Calculated properties

Mg at the (11-23)[1-100] symmetric tilt grain boundary in hcp Ru, substitutional at Ru site, 3.63 solute atoms/nm²; DFT-r2SCAN; shortest Mg-Ru contact: 2.65 angstrom; Bader charge qB of the Mg impurity: 1.59 e; change in grain boundary normal expansion with respect to the clean boundary: 0.06 angstrom